[MACE-MPA-0 (machine-learned potential)] hexagonal Ge1 Sn1 in P6_3mc, no. 186: softest optical mode frequency at q = 0 (negative if unstable) = 48.48 cm⁻¹
[DFT (LDA)] monoclinic Cl4 Cu1 Sb1 in P2/m, no. 10: softest optical mode frequency at q = 0 (negative if unstable) = 54.51 cm⁻¹
[DFT (r2SCAN)] cubic P4 Tl1 Y3 Zn1 in P-43m, no. 215: softest optical mode frequency at q = 0 (negative if unstable) = 51.87 cm⁻¹, one-third of the trace of the high-frequency dielectric tensor = 7.721
[DFT-PBEsol] YGa2InN4 in I-4m2: softest optical mode frequency at q = 0 (negative if unstable) = -247.3 cm⁻¹
[rev-vdW-DF2] orthorhombic SiSe2 in Ibam, +3% biaxial strain in the (100) plane: softest optical mode frequency at q = 0 (negative if unstable) = 53.33 cm⁻¹
[PET-MAD-S 1.6 (machine-learned potential)] tetragonal Cd1 Ge1 Te4 Tl2 in I-42m, no. 121, uniaxial strain ε = -1% along [001]: softest optical mode frequency at q = 0 (negative if unstable) = 21.26 cm⁻¹
[DFT-PBEsol] rhombohedral Cd1 Hg1 O2 in R3m, no. 160, lattice parameters set to HgZnO2 values: softest optical mode frequency at q = 0 (negative if unstable) = -67.58 cm⁻¹
[MACE-MPA-0 (machine-learned potential)] LaYSc2O6 in P3m1: softest optical mode frequency at q = 0 (negative if unstable) = 76.07 cm⁻¹
[DFT-PBEsol] S1 Se1 W1, freestanding sheet, in-plane strain: +0.8%, biaxial: softest optical mode frequency at q = 0 (negative if unstable) = 201.3 cm⁻¹
[PET-OMat-S+D3(BJ) (machine-learned potential)] orthorhombic N8 Si3 Zr3 in Imm2, no. 44: softest optical mode frequency at q = 0 (negative if unstable) = 86.07 cm⁻¹
[MACE-MPA-0 (machine-learned potential)] HfNbN2 in P-6m2: softest optical mode frequency at q = 0 (negative if unstable) = 101.9 cm⁻¹
[PET-OMat-S (machine-learned potential)] W2Ni in Fm-3m: softest optical mode frequency at q = 0 (negative if unstable) = 127.1 cm⁻¹
[DFT-PBE] tetragonal Al2 Cu1 Ir1 in P4/mmm, no. 123: softest optical mode frequency at q = 0 (negative if unstable) = 113.9 cm⁻¹
[PET-OMAD-S+D3(BJ) (machine-learned potential)] anatase-type SnO2 in I41/amd: softest optical mode frequency at q = 0 (negative if unstable) = 143.8 cm⁻¹
[PET-OMat-S (machine-learned potential)] monoclinic Ga2 Pt3 Zn3 in Pm, no. 6: softest optical mode frequency at q = 0 (negative if unstable) = 45.59 cm⁻¹
[MACE-MPA-0 (machine-learned potential)] tetragonal Ca1 Nb2 O6 Sr1 in P4/mmm, no. 123: softest optical mode frequency at q = 0 (negative if unstable) = -157.8 cm⁻¹
[PBE+D3(BJ)] CdSnS2 in R3m: softest optical mode frequency at q = 0 (negative if unstable) = 36.35 cm⁻¹
[optB88-vdW] CaF2-type nickel disilicide: softest optical mode frequency at q = 0 (negative if unstable) = 299.4 cm⁻¹
[PET-MAD-S 1.6 (machine-learned potential)] tetragonal Hg1 Mg2 Se1 Te2 in I-4m2, no. 119, +3.6% isotropic strain within the (001) plane: softest optical mode frequency at q = 0 (negative if unstable) = 36.64 cm⁻¹
[MACE-MPA-0 (machine-learned potential)] ScAlO3 in C2/m: softest optical mode frequency at q = 0 (negative if unstable) = 117.2 cm⁻¹
[rev-vdW-DF2] PbO, sheet, +2% uniaxial strain along a shortest lattice vector, other dimensions held: softest optical mode frequency at q = 0 (negative if unstable) = -48.66 cm⁻¹
[PET-OMat-S (machine-learned potential)] trigonal Ag3 Ni2 in P-3m1, no. 164: softest optical mode frequency at q = 0 (negative if unstable) = 71.31 cm⁻¹
[DFT-PBE] elemental ruthenium, -1.5% isotropic strain within the (10-10) plane: softest optical mode frequency at q = 0 (negative if unstable) = 196.7 cm⁻¹
[DFT (r2SCAN)] triclinic Ga1 Ge1 O7 Sc1 Si1 in P1, no. 1, -2% isotropic strain within the (001) plane: softest optical mode frequency at q = 0 (negative if unstable) = 111.1 cm⁻¹, one-third of the trace of the high-frequency dielectric tensor = 3.461, long-wavelength refractive index n∞ averaged over polarisation directions = 1.860